Within DFT (r2SCAN), Sr2MgTeO6 (R-3m) is found to have an interband spacing to the next-higher band at the electron band edge of 0.93 eV, a closest approach in energy of the top valence band to the next lower band around the VBM of 0.03 eV, a mh* along the lightest direction of 1.91 m₀, a maximum eigenvalue of the hole effective-mass tensor of 4.38 m₀, a depth of the highest opposite-spin valence state below the valence band maximum of 0.00 eV and an energy separation between the highest and second-highest valence bands at the VBM k-point of 0.16 eV.
HgCdAsBr (P2/m) was studied in r2SCAN+rVV10, where its interband spacing to the next-higher band at the electron band edge equals 1.08 eV, its closest approach in energy of the top valence band to the next lower band around the VBM equals 0.80 eV, its mh* along the lightest direction equals 0.19 m₀, its maximum eigenvalue of the hole effective-mass tensor equals 1.83 m₀, its depth of the highest opposite-spin valence state below the valence band maximum equals 0.00 eV and its energy separation between the highest and second-highest valence bands at the VBM k-point equals 1.02 eV.
Within r2SCAN+rVV10, tetragonal In2TeS4 (I4/m) is found to have an interband spacing to the next-higher band at the electron band edge of 1.13 eV, a closest approach in energy of the top valence band to the next lower band around the VBM of 0.36 eV, a mh* along the lightest direction of 2.25 m₀, a maximum eigenvalue of the hole effective-mass tensor of 2.77 m₀, a depth of the highest opposite-spin valence state below the valence band maximum of 0.00 eV and an energy separation between the highest and second-highest valence bands at the VBM k-point of 0.42 eV.
tetragonal Sr2CdH4F2 (I4/mmm) was studied in DFT (r2SCAN), where its interband spacing to the next-higher band at the electron band edge equals 1.70 eV, its closest approach in energy of the top valence band to the next lower band around the VBM equals 2.87 eV, its mh* along the lightest direction equals 0.47 m₀, its maximum eigenvalue of the hole effective-mass tensor equals 24.1 m₀ and its depth of the highest opposite-spin valence state below the valence band maximum equals 0.00 eV.
Within DFT (r2SCAN), monoclinic Li5SbO5 (C2/m) is found to have an interband spacing to the next-higher band at the electron band edge of 2.35 eV, a closest approach in energy of the top valence band to the next lower band around the VBM of 0.11 eV, a mh* along the lightest direction of 2.92 m₀, a maximum eigenvalue of the hole effective-mass tensor of 7.59 m₀, a depth of the highest opposite-spin valence state below the valence band maximum of 0.00 eV and an energy separation between the highest and second-highest valence bands at the VBM k-point of 0.22 eV.
orthorhombic Ge3SiO8 (Immm) was studied in DFT (r2SCAN), where its interband spacing to the next-higher band at the electron band edge equals 2.31 eV, its closest approach in energy of the top valence band to the next lower band around the VBM equals 0.74 eV, its mh* along the lightest direction equals 1.18 m₀, its maximum eigenvalue of the hole effective-mass tensor equals 1.89 m₀, its depth of the highest opposite-spin valence state below the valence band maximum equals 0.00 eV and its energy separation between the highest and second-highest valence bands at the VBM k-point equals 0.81 eV.
Within DFT (r2SCAN), trigonal BaCa2MgCd5AsP5 (P3m1) is found to have an interband spacing to the next-higher band at the electron band edge of 0.13 eV, a closest approach in energy of the top valence band to the next lower band around the VBM of 0.00 eV, a mh* along the lightest direction of 0.41 m₀, a maximum eigenvalue of the hole effective-mass tensor of 2.85 m₀, a depth of the highest opposite-spin valence state below the valence band maximum of 0.00 eV and an energy separation between the highest and second-highest valence bands at the VBM k-point of 0.00 eV.
Within DFT (r2SCAN), tetragonal Ag2ZnSiO4 (I-4) (remark: or more) is found to have an interband spacing to the next-higher band at the electron band edge of 5.00 eV.
monoclinic NaAgGaAlO4 (P2_1) was studied in r2SCAN+rVV10, where its interband spacing to the next-higher band at the electron band edge equals 4.08 eV, its closest approach in energy of the top valence band to the next lower band around the VBM equals 0.00 eV, its mh* along the lightest direction equals 2.76 m₀, its maximum eigenvalue of the hole effective-mass tensor equals 11.89 m₀, its depth of the highest opposite-spin valence state below the valence band maximum equals 0.00 eV and its energy separation between the highest and second-highest valence bands at the VBM k-point equals 0.14 eV.
Within DFT (r2SCAN), orthorhombic Ca2OBr2 (Ibam) is found to have an interband spacing to the next-higher band at the electron band edge of 1.42 eV, a closest approach in energy of the top valence band to the next lower band around the VBM of 0.02 eV, a mh* along the lightest direction of 1.17 m₀, a maximum eigenvalue of the hole effective-mass tensor of 14.48 m₀, a depth of the highest opposite-spin valence state below the valence band maximum of 0.00 eV and an energy separation between the highest and second-highest valence bands at the VBM k-point of 0.18 eV.
orthorhombic BaAg2GeS4 (I222) was studied in DFT (r2SCAN), where its interband spacing to the next-higher band at the electron band edge equals 1.65 eV, its closest approach in energy of the top valence band to the next lower band around the VBM equals 1.53 eV, its mh* along the lightest direction equals 0.41 m₀, its maximum eigenvalue of the hole effective-mass tensor equals 0.73 m₀, its depth of the highest opposite-spin valence state below the valence band maximum equals 0.00 eV and its energy separation between the highest and second-highest valence bands at the VBM k-point equals 1.65 eV.
Within DFT (r2SCAN), orthorhombic NdCrS3 (Pnma) is found to have an interband spacing to the next-higher band at the electron band edge of 0.68 eV, a closest approach in energy of the top valence band to the next lower band around the VBM of 0.00 eV, a mh* along the lightest direction of 0.36 m₀, a maximum eigenvalue of the hole effective-mass tensor of 2.54 m₀, a depth of the highest opposite-spin valence state below the valence band maximum of 0.00 eV and an energy separation between the highest and second-highest valence bands at the VBM k-point of 0.25 eV.
monoclinic GaAlO3 (C2/m) was studied in DFT (r2SCAN), where its interband spacing to the next-higher band at the electron band edge equals 2.31 eV, its closest approach in energy of the top valence band to the next lower band around the VBM equals 0.32 eV, its mh* along the lightest direction equals 2.16 m₀, its maximum eigenvalue of the hole effective-mass tensor equals 6.71 m₀, its depth of the highest opposite-spin valence state below the valence band maximum equals 0.00 eV and its energy separation between the highest and second-highest valence bands at the VBM k-point equals 0.68 eV.
Within DFT (r2SCAN), rhombohedral AcBr3 (R-3c) is found to have an interband spacing to the next-higher band at the electron band edge of 0.30 eV, a closest approach in energy of the top valence band to the next lower band around the VBM of 0.00 eV, a mh* along the lightest direction of 4.56 m₀, a maximum eigenvalue of the hole effective-mass tensor of 5.80 m₀, a depth of the highest opposite-spin valence state below the valence band maximum of 0.00 eV and an energy separation between the highest and second-highest valence bands at the VBM k-point of 0.07 eV.
Within DFT (r2SCAN), orthorhombic Hf(CN2)2 (Pbcn) is found to have an interband spacing to the next-higher band at the electron band edge of 0.45 eV, a closest approach in energy of the top valence band to the next lower band around the VBM of 0.05 eV, a mh* along the lightest direction of 0.67 m₀, a maximum eigenvalue of the hole effective-mass tensor of 6.85 m₀, a depth of the highest opposite-spin valence state below the valence band maximum of 0.00 eV and an energy separation between the highest and second-highest valence bands at the VBM k-point of 0.30 eV.
LiSb3O8 (P21/c) was studied in DFT (r2SCAN), where its interband spacing to the next-higher band at the electron band edge equals 1.19 eV, its closest approach in energy of the top valence band to the next lower band around the VBM equals 0.00 eV, its mh* along the lightest direction equals 3.88 m₀, its maximum eigenvalue of the hole effective-mass tensor equals 44.17 m₀, its depth of the highest opposite-spin valence state below the valence band maximum equals 0.00 eV and its energy separation between the highest and second-highest valence bands at the VBM k-point equals 0.15 eV.
orthorhombic Na2GeS3 (Cmc2_1) was studied in DFT (r2SCAN), where its interband spacing to the next-higher band at the electron band edge equals 0.33 eV, its closest approach in energy of the top valence band to the next lower band around the VBM equals 0.00 eV, its mh* along the lightest direction equals 1.07 m₀, its maximum eigenvalue of the hole effective-mass tensor equals 2.31 m₀, its depth of the highest opposite-spin valence state below the valence band maximum equals 0.00 eV and its energy separation between the highest and second-highest valence bands at the VBM k-point equals 0.00 eV.
Within r2SCAN+rVV10, orthorhombic Ca2PbS3 (Cmcm) is found to have an interband spacing to the next-higher band at the electron band edge of 0.01 eV, a closest approach in energy of the top valence band to the next lower band around the VBM of 0.00 eV, a mh* along the lightest direction of 0.14 m₀, a maximum eigenvalue of the hole effective-mass tensor of 43.52 m₀, a depth of the highest opposite-spin valence state below the valence band maximum of 0.00 eV and an energy separation between the highest and second-highest valence bands at the VBM k-point of 0.12 eV.
Na2BaAgCd2P3 (C2221) was studied in DFT (r2SCAN), where its interband spacing to the next-higher band at the electron band edge equals 0.76 eV, its closest approach in energy of the top valence band to the next lower band around the VBM equals 0.08 eV, its mh* along the lightest direction equals 0.13 m₀, its maximum eigenvalue of the hole effective-mass tensor equals 1.68 m₀, its depth of the highest opposite-spin valence state below the valence band maximum equals 0.00 eV and its energy separation between the highest and second-highest valence bands at the VBM k-point equals 0.15 eV.
monoclinic CdZnInOF5 (P2_1/c) was studied in r2SCAN+rVV10, where its interband spacing to the next-higher band at the electron band edge equals 1.24 eV, its closest approach in energy of the top valence band to the next lower band around the VBM equals 0.00 eV, its mh* along the lightest direction equals 0.84 m₀, its depth of the highest opposite-spin valence state below the valence band maximum equals 0.00 eV and its energy separation between the highest and second-highest valence bands at the VBM k-point equals 0.02 eV.
monoclinic Na3Li2SbO5 (C2/m) was studied in DFT (r2SCAN), where its interband spacing to the next-higher band at the electron band edge equals 2.49 eV, its closest approach in energy of the top valence band to the next lower band around the VBM equals 0.00 eV, its mh* along the lightest direction equals 2.24 m₀, its maximum eigenvalue of the hole effective-mass tensor equals 28.24 m₀, its depth of the highest opposite-spin valence state below the valence band maximum equals 0.00 eV and its energy separation between the highest and second-highest valence bands at the VBM k-point equals 0.17 eV.
Within r2SCAN+U, Tl2NiMnO6 (R3) is found to have an interband spacing to the next-higher band at the electron band edge of 2.11 eV, a closest approach in energy of the top valence band to the next lower band around the VBM of 0.00 eV, a mh* along the lightest direction of 2.87 m₀, a maximum eigenvalue of the hole effective-mass tensor of 8.36 m₀, a depth of the highest opposite-spin valence state below the valence band maximum of 0.33 eV and an energy separation between the highest and second-highest valence bands at the VBM k-point of 0.12 eV.
Within DFT (r2SCAN), RaBr2 (Fm-3m) is found to have an interband spacing to the next-higher band at the electron band edge of 1.23 eV, a closest approach in energy of the top valence band to the next lower band around the VBM of 0.10 eV, a mh* along the lightest direction of 1.29 m₀, a maximum eigenvalue of the hole effective-mass tensor of 1.29 m₀, a depth of the highest opposite-spin valence state below the valence band maximum of 0.00 eV and an energy separation between the highest and second-highest valence bands at the VBM k-point of 0.27 eV.
Within DFT (r2SCAN), trigonal BaCaMgCd6P6 (P312) is found to have an interband spacing to the next-higher band at the electron band edge of 0.87 eV, a closest approach in energy of the top valence band to the next lower band around the VBM of 0.00 eV, a mh* along the lightest direction of 0.37 m₀, a maximum eigenvalue of the hole effective-mass tensor of 0.80 m₀, a depth of the highest opposite-spin valence state below the valence band maximum of 0.00 eV and an energy separation between the highest and second-highest valence bands at the VBM k-point of 0.00 eV.